{"compound": "NaLiMnTe₂", "space_group": "P3m1", "method": "DFT-HSE06", "double refraction at 248 nm calculated from HSE06 hybrid-functional bands": 0.323, "HSE06 refractive index at 248 nm": 2.77}
{"compound": "Rb₄Zn₆Ga₄SiBi₁₂", "space_group": "I-43m", "method": "DFT-r2SCAN", "average volume per atom [Å³ per atom]": 31}
{"compound": "AlSb₃", "space_group": "P3m1", "method": "r²SCAN+rVV10", "average volume per atom [Å³ per atom]": 30}
{"compound": "alpha-AgGaO2", "space_group": "R-3m", "system": "(01-12) surface", "method": "r²SCAN+rVV10", "ionization energy [eV]": 5.5}
{"compound": "Bi2Ti2O7", "space_group": "P212121", "method": "r²SCAN+U", "formation enthalpy [eV/atom]": -2.4}
{"compound": "NaCaI₃", "space_group": "Fddd", "method": "DFT-r2SCAN", "phonon thermal conductivity κph in the direction where it is highest, from the Boltzmann equation with r2SCAN at 300 K [W m-1 K-1]": 0.65}
{"compound": "lanthanum carbide(110)", "space_group": "Immm", "method": "r²SCAN+rVV10", "work function Φ [eV]": 2.7}
{"compound": "Ba₄SrFeSb₂O₁₂", "space_group": "I4/mmm", "method": "r²SCAN+U", "bulk modulus B [GPa]": 125}
{"compound": "InN", "space_group": "Pbam", "system": "(110) surface", "method": "DFT-r2SCAN", "work function Φ [eV]": 4.8}
{"compound": "Tl2MgF4", "space_group": "I4/mmm", "method": "DFT-HSE06", "calculated bandgap [eV]": 4.7}
{"compound": "Pb₂S₃", "space_group": "C2/m", "method": "optB86b-vdW", "D_calc [g/cm^3]": 6.21, "formation energy ΔEcp relative to the most competing phases [meV/atom]": 115}
{"compound": "Ta₈MoGa₂Ge(031)", "space_group": "Cccm", "method": "DFT-r2SCAN", "work function Φ [eV]": 3.9}
{"compound": "Cu11Zn3GeS15", "space_group": "Cm", "method": "DFT-r2SCAN", "minimum ħω_p over polarizations [eV]": 1.36, "plasma frequency anisotropy ωp,mid/ωp,max along the principal axes": 0.99, "solar absorption efficiency of a flat surface [%]": 45, "visible light transmission (VLT) at 200 nm film thickness [%]": 22, "LSPR quality factor −ε′/ε″ (λ = 555 nm)": 0.00, "optical reflectance for 555 nm light [%]": 4}
{"compound": "PdSiSe₃", "space_group": "C2/m", "method": "G0W0@r²SCAN", "G0W0 Fermi surface complexity factor for electrons": 2.5, "electron effective mass m* from single-shot GW along the axis of smallest mass [m0]": 0.33, "electron effective mass m* from one-shot GW along the axis of largest mass [m0]": 1.80, "assured G₀W₀ conduction-band complexity factor": 2.5, "assured DOS mass md* for electrons from G₀W₀ [m0]": 0.86}
{"compound": "Sc2CF2", "space_group": "P-3m1", "method": "DFT-HSE06", "calculated Eg^dir [eV]": 2.37}
{"compound": "Ta2VO6", "space_group": "P42/mnm", "system": "double counting: following, bands: r2scan, kelvin: 600, wavelength: 633", "method": "r²SCAN+DMFT at 600 K with no U on the anions", "paramagnetic-phase gap from DMFT optics [eV]": 1.9, "633 nm optical reflectivity within DMFT [%]": 18, "α(633 nm) from DMFT [per μm]": 0.8, "photon energy at which an insulator's DMFT absorption coefficient reaches 5 μm⁻¹ [eV]": 2.3, "solar absorptance αs of a 200 nm thick film (DMFT) [%]": 25}